Computed values

* CdSO4·H2O (P21/c), Li incorporated on the Cd sublattice, in the growth that favours it most: r2SCAN with HSE06 band edges (remark: further charges may be stable) formation energy with Fermi level in mid gap 0.14 eV
* cadmium germanium nitride (I-42d), Mn incorporated on the Ge sublattice, in equilibrium with the phases into which the crystal would decompose: r2SCAN with HSE06 band edges formation energy with Fermi level in mid gap 0.87 eV
* CaGeSiO5 (C2/c), Al incorporated on the Ge sublattice, in the growth that favours it most: r2SCAN with HSE06 band edges (remark: further charges may be stable) formation energy with Fermi level in mid gap 0.15 eV
* barium indium niobate (Fm-3m), Mg incorporated on the In sublattice, in the growth that favours it most: r2SCAN with HSE06 band edges formation energy with Fermi level in mid gap -0.52 eV